transition-state theory on HSE06-D3(BJ)//r²SCAN+rVV10 run on OH-terminated amorphous HfO2 (6.7 OH nm⁻²), bis(ethylcyclopentadienyl)ruthenium adsorbed on a full inhibitor layer of acetic acid (bound by AcOH + OH* → C2H3O2* + H2O; 6.7 per nm²), less one molecule per cell,, 1.19 nm² surface unit cell, gas-phase pressure of 10 Pa (remark: not checked against measurements; one patch of a glass that a learned potential made; with estimated vibrations) finished: log10 θ_mol,eq (fractional, non-reactive) at 250 °C = -8.4
transition-state theory on optB88-vdW//r²SCAN+rVV10 run on bare Mo(110) slab, tetraisopropoxohafnium adsorbed, 1.54 nm² surface unit cell, gas-phase pressure of 10 Pa (remark: not checked against measurements) finished: log10 θ_mol,eq (fractional, non-reactive) at 250 °C = 0.0
transition-state theory on rev-vdW-DF2//r²SCAN+rVV10 run on bare Ru(0001) slab, RuO4 adsorbed on a full inhibitor layer of methanethiol (bound by MeSH → CH3S* + ½ H2; 6.3 per nm²), less one molecule per cell,, 1.57 nm² surface unit cell, gas-phase pressure of 10 Pa (remark: not checked against measurements; the inhibitors move aside, over an unknown barrier; with estimated vibrations) finished: log10 θ_mol,eq (fractional, non-reactive) at 250 °C = 0.0
transition-state theory on optB88-vdW//r²SCAN+rVV10 run on bare W(110) slab, tricarbonyl(cycloheptatriene)molybdenum adsorbed on a full inhibitor layer of acetylacetone (enol) (bound by Hacac → C5H7O2* + ½ H2; 2.7 per nm²), less one molecule per cell,, 1.48 nm² surface unit cell, gas-phase pressure of 10 Pa (remark: not checked against measurements; with estimated vibrations) finished: log10 θ_mol,eq (fractional, non-reactive) at 250 °C = 0.0
transition-state theory on optB88-vdW//r²SCAN+rVV10 run on TiN (100), bare, MoCl5 adsorbed on a full inhibitor layer of CF3COOH (bound by CF3COOH → C2O2F3* + ½ H2; 5.6 per nm²), less one molecule per cell,, 1.78 nm² surface unit cell, gas-phase pressure of 10 Pa (remark: not checked against measurements; with estimated vibrations) finished: log10 θ_mol,eq (fractional, non-reactive) at 400 °C = -9.2
transition-state theory on optB88-vdW//r²SCAN+rVV10 run on amorphous Si3N4 with 4.3 NH2 and 4.3 NH per nm², carrying the product of Mo(CO)6 → Mo(CO)5* + CO, H2 adsorbed, 1.16 nm² surface unit cell, gas-phase pressure of 10 Pa (remark: not checked against measurements; one patch of a glass that a learned potential made; the slab has a lower form) finished: log10 θ_mol,eq (fractional, non-reactive) at 250 °C = -7.2
transition-state theory on optB88-vdW//r²SCAN+rVV10 run on amorphous Al2O3 (7.2 OH per nm²) that has undergone O-H* + WCl5 → O-WCl4* + HCl, H2 adsorbed, 1.11 nm² surface unit cell, gas-phase pressure of 10 Pa (remark: not checked against measurements; one patch of a glass that a learned potential made; the precursor's own reaction is doubtful; the slab has a lower form) finished: log10 θ_mol,eq (fractional, non-reactive) at 250 °C = -10.3
transition-state theory on ωB97M-V//r²SCAN+rVV10 run on OH-terminated amorphous SiO2 (4.1 OH nm⁻²), tetrakis(dimethylamido)hafnium adsorbed on a full inhibitor layer of 1,3-dimethylimidazol-2-ylidene (bound by IMe + H* → C5H9N2*; 0.7 per nm²), 1.45 nm² surface unit cell, gas-phase pressure of 10 Pa (remark: not checked against measurements; one patch of a glass that a learned potential made; the slab has a lower form; with estimated vibrations) finished: log10 θ_mol,eq (fractional, non-reactive) at 250 °C = -5.2
transition-state theory on optB88-vdW//r²SCAN+rVV10 run on OH-terminated amorphous InGaZnO4 (6.9 OH nm⁻²), butanethiol adsorbed, 1.16 nm² surface unit cell, gas-phase pressure of 10 Pa (remark: not checked against measurements; one patch of a glass that a learned potential made; the slab has a lower form) finished: log10 θ_mol,eq (fractional, non-reactive) at 250 °C = -4.7
transition-state theory on ωB97M-V//r²SCAN+rVV10 run on Si(100) (2×1) reconstructed surface with every dimer atom capped by one H, tricarbonyl(trimethylenemethane)ruthenium adsorbed, 1.18 nm² surface unit cell, gas-phase pressure of 10 Pa (remark: not checked against measurements) finished: log10 θ_mol,eq (fractional, non-reactive) at 250 °C = -9.1